NaGeSb in P63mc, +1% biaxial strain in the (0001) plane by r²SCAN+SOC -> energy relative to the unstrained cell 1.444 meV/atom, mean in-plane stress, positive in tension 0.804 GPa